HSE06 hybrid DFT gives Cl_O in amorphous In-Ga-Zn-O (In:Ga:Zn = 1:1:2) (at an O site with original Zn–O bonds of 1.97 and 2.07 Å and In–O bonds of 2.13 and 2.29 Å) (remark: a learned potential made the glass; not checked against measurements; one site in one model) a Fermi level, counted upwards from the conduction band minimum, at which the ion takes two electrons and parts into a neutral O vacancy and a distant ion (charge +1) of 0.56 eV.
CCSD(T)//ωB97X-D3(BJ) predicts that the gas-phase ion-pair formation e⁻ + Sb(NMe2)2 → Sb(NMe2)⁻ + NMe2⁺ (rearranged) + e⁻ (remark: not checked against measurements) has a 0 K thermochemical limit for the reaction of 6.78 eV.
HSE06-D3(BJ)//r2SCAN+rVV10 with a CCSD(T) cluster correction predicts that the etch step (*O)2SiF2 + HCl(g) + NH3(g) → (*O)SiClF2 + *OH + NH3(g) (HCl breaking the Si-O back bond, with NH3 as the proton's relay) on (0001)-oriented α-quartz (SiO<sub>2</sub>) with 9.7 × 10¹⁴ geminal surface hydroxyls per cm² (supercell cross-section 1.44 nm²) (remark: r2SCAN+rVV10 missed its lab check on barriers; a higher saddle may lie on the way; the saddle covers only a later part of the step) has a relative TS energy (separated reactants = 0) of 0.57 eV.
r2SCAN+rVV10 predicts that the etch step (*Ge)2(*SiH)Ge• + C2F6(g) → (*Ge)2(*SiH)GeF + CF3(CF2)(g) (the dangling bond taking F from C2F6) on H-covered Si<sub>0.5</sub>Ge<sub>0.5</sub>(100) surface (2×1, 1 H on each dimer atom) (supercell cross-section 1.22 nm²) (remark: this method missed its lab check on barriers; one random arrangement of the alloy; semilocal DFT tends to lower or remove radicals' barriers) has a barrier height ΔE‡ above the adsorbed pre-reaction complex of 1.30 eV, a relative TS energy (separated reactants = 0) of 1.06 eV, a reverse activation barrier with respect to the adsorbed final state of 0.87 eV and an overall activation energy (maximum energy rise from any state to any later state, desorption included) of 1.30 eV.
harmonic transition-state theory on r2SCAN+rVV10//rev-vdW-DF2 gives the reaction Rh(C2H4)2(acac)* → Rh(C2H4)(acac)* + C2H4* on Rh(111) precovered with 10.2 O per nm² (1.57 nm² cell, acac: acetylacetonate) (remark: the same calculation in rev-vdW-DF2 missed its lab check on clean surfaces' barriers; the energy of spin polarization is rev-vdW-DF2's; any barrier to entering the layer is left out; the slab's lower magnetic state isn't used; may be too fast, as any rise to the separated fragments isn't counted) a log10 of the reactive sticking coefficient at 300 °C, neglecting site blocking by the layer of 0.0.
PBE0-D3(BJ)//ωB97X-D3(BJ) predicts that the gas-phase dissociative ionization e⁻ + Pt(CO)2(NCMe) → Pt(CO)2⁺ + MeCN + 2 e⁻ (NCMe: acetonitrile) (remark: not checked against measurements) has a 0 K thermochemical limit for the reaction of 9.55 eV.
HSE06 on r2SCAN geometries predicts that Sn-substituted AlAs (F-43m, 3.12% Sn occupancy on the Al site, 6.8×10²⁰ cm⁻³) (periodically doped with neutral impurities, r2SCAN cell parameters from before doping, excluding SOC) (remark: not checked against measurements; its carriers are neither clearly free nor bound) has a mean energy of the majority-spin Sn s level in the conduction band (above the valence band edge) of 2.24 eV, a bottom of the majority-spin Sn s level in the conduction band (above the valence band edge) of 2.24 eV, a top of the majority-spin Sn s level in the conduction band (above the valence band edge) of 2.24 eV, a filling of the majority-spin Sn s level in the conduction band of 98 % and a share on Sn of the majority-spin Sn s level in the conduction band of 30 %.
r2SCAN meta-GGA gives missing As atom near the interface of an Al<sub>2</sub>O<sub>3</sub> film on In<sub>0.5</sub>Ga<sub>0.5</sub>As(110) (depth 9.1 Å into In<sub>0.5</sub>Ga<sub>0.5</sub>As from interface 2 (bottom In<sub>0.5</sub>Ga<sub>0.5</sub>As(110)/Al<sub>2</sub>O<sub>3</sub> interface), bonded to 2 Ga and 2 In) (remark: one site in one model; one charge is only metastable; the same calculation in HSE06 missed its lab check) a thermodynamic charge transition level ε(-1/-2) referenced to the In<sub>0.5</sub>Ga<sub>0.5</sub>As valence band maximum of 0.91 eV.
HSE06 on r2SCAN geometries predicts that an O atom (bonded to 3 Ga; 3.81 Å from the defect) at an O vacancy (charge 0; the missing O was bonded to 3 Ga; nearest metals Ga at 1.4 Å, Ga at 1.7 Å, Ga at 2.5 Å, Ga at 3.3 Å and Ga at 3.4 Å) in amorphous Ga2O3 (remark: such values missed their lab check; a learned potential made the glass) has a ¹⁷O quadrupolar coupling constant C_Q of 5.22 MHz.
optB88-vdW//rev-vdW-DF2 gives the elementary step chd* → cyclo[CH<sub>2</sub>CHCHCHCHCH]* + H* on Mo(110) with coadsorbed CO at 10.7 per nm² (1.12 nm² cell, chd: 1,3-cyclohexadiene) (remark: the same calculation in rev-vdW-DF2 missed its lab check on clean surfaces' barriers) a forward barrier E<sub>a</sub>,fwd, referenced to the adsorbed reactant of 1.14 eV.
r2SCAN meta-GGA predicts that an In atom (bonded to 6 O at 2.05 to 2.39 Å) in amorphous In2O3 (defect-free, quenched sample 6) (remark: such values missed their lab check, which had only other elements; a learned potential made the glass) has a QCC C_Q for In-115 of -266 MHz and an asymmetry parameter η of the electric field gradient tensor of 0.64.
r2SCAN meta-GGA predicts that polar orthorhombic (Pca21) HfO<sub>2</sub> with N on 3.12% of the anion sites and F on 3.12% of the anion sites (Pbcm-mediated uniform switching, O displaced through the metal planes, Hf<sub>32</sub>O<sub>60</sub>N<sub>2</sub>F<sub>2</sub> supercell, no external stress) (remark: not checked against measurements) has a ferroelectric switching barrier of 176.8 meV per formula unit, an E<sub>reversed</sub> − E<sub>initial</sub> (dopants fixed in place) of 11.8 meV per formula unit and a c-axis spontaneous polarization, half the polarization change on switching of 67.9 μC/cm².